DFT results

r2SCAN gives TiMoSi2 (titanium molybdenum silicide) (Pmm2, No. 25) (-1.5% biaxial strain in the (001) plane) an electronic DOS in a window of about ±0.2 eV centered on the Fermi energy of 0.430 states/eV per atom, a Fermi velocity averaged over the Fermi surface of 5.387 10⁵ m/s, an elastic strain energy of 6.746 meV atom⁻¹ and a ⟨σ_∥⟩ (tension positive) of -4.563 GPa.

r2SCAN predicts that WNb (Cmmm) has an electronic DOS in a window of about ±0.2 eV centered on the Fermi energy of 0.643 states/eV per atom, a Fermi velocity averaged over the Fermi surface of 7.272 10⁵ m/s, a G_H of 69.78 GPa, a polycrystalline Young's modulus (Hill) of 191.1 GPa, a Poisson's ratio (Voigt–Reuss–Hill average) of 0.370 and a v_L (polycrystal) of 4.962 km s⁻¹.